First-principles data

Calculations on Ag4CoS3 (Pc, no. 7) with r²SCAN+rVV10 yield an E_compound − E_competing phases of 40 meV atom⁻¹, an atomisation energy per atom of 3.57 eV per atom and a N(EF) of 0.10 per eV per atom. Calculations on AgZn3ScSe5 (P3m1, no. 156) with r²SCAN+rVV10 yield an E_compound − E_competing phases of 21 meV atom⁻¹. Calculations on (ClOF3)(ClF3) (P212121, no. 19) with r²SCAN+rVV10 yield an E_compound − E_competing phases of 15 meV atom⁻¹. With r²SCAN+rVV10, we obtain for Zn3NiS5 (Pmn21, no. 31) an E_compound − E_competing phases of 49 meV atom⁻¹ and an atomisation energy per atom of 3.57 eV per atom. Calculations on Cu2RhTiO6 (P-1, no. 2) with r²SCAN yield an E_compound − E_competing phases of 51 meV atom⁻¹ and a N(EF) of 0.16 per eV per atom. With r²SCAN+U, we obtain for cubic CoO (Fm-3m, no. 225) an E_compound − E_competing phases of -68 meV atom⁻¹. Calculations on Ti3N (P42/mnm, no. 136) with r²SCAN yield an E_compound − E_competing phases of 0 meV atom⁻¹ and a N(EF) of 0.22 per eV per atom. Calculations on Zn2SnSiN4 (Pna21, no. 33) with r²SCAN+rVV10 yield an E_compound − E_competing phases of 34 meV atom⁻¹ and an atomisation energy per atom of 4.41 eV per atom. Calculations on MgIn (I41/a) with r²SCAN yield an E_compound − E_competing phases of 43 meV atom⁻¹ and a N(EF) of 0.33 per eV per atom. Calculations on Pb2MgIrO6 (C2/m, no. 12) with r²SCAN (remark: with spin-orbit coupling) yield an E_compound − E_competing phases of 58 meV atom⁻¹. With r²SCAN+rVV10, we obtain for ScIn5S4 (P2/m) an E_compound − E_competing phases of 51 meV atom⁻¹, an atomisation energy per atom of 3.83 eV per atom and a N(EF) of 0.13 per eV per atom. With r²SCAN, we obtain for SrCrCoPdP3 (Pc, no. 7) an E_compound − E_competing phases of 76 meV atom⁻¹ and a N(EF) of 0.45 per eV per atom.